According to DFT (r2SCAN), ZrPdZn4 in P6/mmm has a modulus of rigidity of 55.8 GPa, a modulus of elasticity in tension of 146 GPa, a ν of 0.31, a density of 8.25 g/cm3, a B of 125 GPa and a universal anisotropic index of 0.32. At the DFT (r2SCAN) level, TaPd5Al4 in P4/mmm shows a second-order elastic constant C11 of 228 GPa, a second-order elastic constant C12 of 153 GPa, a second-order elastic constant C13 of 166 GPa, a second-order elastic constant C33 of 215 GPa, a second-order elastic constant C44 of 103 GPa and a second-order elastic constant C66 of 81.4 GPa. According to r²SCAN+rVV10, Cd2GeSe4 in I-4 has an effective mass of electrons of 0.16 m_e. According to r²SCAN+rVV10 shifted to the HSE06 gap, CsFe4HC13O13 in Cc has an index of refraction along c at a wavelength of 589 nm of 2.01, a refractive index along the b axis at 589 nm of 2.06 and a refractive index n_a at 589 nm of 2.22. According to DFT (r2SCAN), Hf2InP in R3m has a real part of the dielectric constant at a wavelength of 633 nm of 5.3 and an imaginary relative permittivity (2nk) at 633 nm of 19. According to DFT (r2SCAN), La3RuPd2 in P4/mmm has an electric field gradient V_zz at Ru of 2.14 ×10²¹ V/m², an asymmetry parameter of the electric field gradient at Ru of 0.00, a magnitude of C_Q(Ru) of 23.8 MHz and a highest zero-field quadrupole resonance frequency of the Ru nuclei of 7.15 MHz. At the r²SCAN+rVV10 level, Cs2Na2ThSe4 in C2/m shows an electron m* (∥ b) of 0.50 m_e and an electron effective mass along the c axis of 0.69 m_e. At the r²SCAN+rVV10 level, CaLa2Te2 in P4/mbm shows a heat of formation of -1.41 eV per atom. According to DFT (r2SCAN), VCrPt2 in P4/mmm has a Fermi-level density of states of 0.70 per eV per atom. At the r²SCAN+rVV10 level, NpOCl3 in P42/mnm shows a Np 6d orbital occupancy per atom of 1.6, a mean energy of the filled neptunium 6d states measured from the valence band edge of -3.29 eV, a Np 5f orbital occupancy per atom of 3.7, a mean energy of the filled neptunium 5f states measured from the valence band edge of -1.42 eV, an O 2p orbital occupancy per atom of 4.4 and a mean energy of the filled oxygen 2p states measured from the valence band edge of -3.73 eV. According to hybrid DFT (HSE06), PmZn3P3 in P63/mmc (remark: 4f levels left out) has a calculated direct band gap of 1.74 eV. According to DFT (r2SCAN), Sr3Mg2Sn4 in C2/m has a lightness in the CIE L*a*b* color space of 76, an a* value of 0.00, a CIELAB yellow-blue coordinate b* of -3 and a C* value in CIELAB color space of 3.